First-principles data

AlBAs2 (P-4m2), +1% biaxial strain in the (001) plane, other dimensions held / AM05 / calculated minimum direct band gap: 0.639 eV
ScAgCd2 (Fm-3m), -0.8% biaxial strain in the (111) plane / TM / average volume per atom: 19.0 Å³ per atom